Simulation summary

With r2SCAN ΔSCF on r2SCAN+rVV10 geometries, we obtain for a Zn atom (in C2H5Zn; bonded to C, and to 3 N of the surface) of the adsorbed product of the step N-H* + ZnEt2 → N-ZnEt* + C2H6 on NH-terminated TiN(111) (1 ML of NH on the sites of the next N layer) (surface coverage 1.08 nm⁻²) (remark: not checked against measurements; an idealized termination; the product may have lower forms) an initial-state part of the Zn 2p3/2 shift (relative to Zn bonded to 2 C in gaseous ZnEt2, after adding the adsorbate-free surface's work function) of -1.84 eV.